Computed values

PBEsol on HSE06 geometries predicts that an Y–F defect pair (Y_Hf–F_O) in ordered Hf0.5Zr0.5O2 [Pc] (polar orthorhombic phase, Hf and Zr in alternate (001) planes, charge -1, spin 1/2, on the O site with 1 Hf and 2 Zr at a mean 2.11 Å, about C1 symmetry, nucleus: Zr with 7 O at 2.07 to 2.21 Å, 3.31 Å from the atom with the most spin) (remark: hardly checked against measurements for such a metal; this charge is never the stable one; much of the isotropic part may be the PAW potential's error; the isotropic part is numerically unsure by about 3 MHz; the orbital term is left out, and may be large; the isotropic part lacks core polarization) has an isotropic component of the ⁹¹Zr hyperfine tensor of 16.7 MHz.
DD-PBE0 on HSE06 geometries predicts that Ru incorporated on the Zr sublattice in monoclinic zirconia (charge -3, spin 1/2, about C1 symmetry, nucleus: Zr with 7 O at 2.12 to 2.30 Å and 1 Ru at 2.68 Å, 2.68 Å from the atom with the most spin) (remark: hardly checked against measurements for such a metal; this charge is never the stable one; the isotropic part is numerically unsure by about 3 MHz; the isotropic part lacks core polarization) has an isotropic component of the ⁹¹Zr hyperfine tensor of 0.01 MHz.
DD-PBE0 on HSE06 geometries predicts that a silicon–oxygen divacancy (Va_Si–Va_O) in ZrSiO4 (zirconium silicate) [I4_1/amd] (charge -3, spin 1/2, about Cs symmetry, nucleus: Zr with 7 O at 2.00 to 2.36 Å, 3.71 Å from the atom with the most spin) (remark: hardly checked against measurements for such a metal; much of the isotropic part may be the PAW potential's error; the isotropic part is numerically unsure by about 3 MHz; the orbital term is left out, and may be large; the isotropic part lacks core polarization) has an isotropic component of the ⁹¹Zr hyperfine tensor of -19.2 MHz.
DD-PBE0 on HSE06 geometries predicts that a Zr–C defect pair (Zr_Hf–C_O) in ferroelectric orthorhombic hafnium oxide (charge -1, spin 1/2, on the O site with 4 Hf at a mean 2.18 Å, about C1 symmetry, nucleus: Zr with 6 O at 2.05 to 2.29 Å and 1 C at 2.19 Å, part of the defect, 2.19 Å from the atom with the most spin) (remark: this charge is never the stable one; the isotropic part is numerically unsure by about 3 MHz; the electron may be partly the host's own; the isotropic part lacks core polarization) has an isotropic component of the ⁹¹Zr hyperfine tensor of -39.1 MHz.
DD-PBE0 on HSE06 geometries gives Zr on Al's site next to Zr on Al's site in wurtzite AlN [P63mc] (charge +1, spin 1/2, about Cs symmetry, nucleus: Zr with 4 N at 2.04 to 2.09 Å, part of the defect and with the most spin, mean of 2 alike) (remark: hardly checked against measurements for such a metal; much of the isotropic part may be the PAW potential's error; the isotropic part is numerically unsure by about 3 MHz; the orbital term is left out, and may be large; the isotropic part lacks core polarization) an isotropic component of the ⁹¹Zr hyperfine tensor of -5.02 MHz.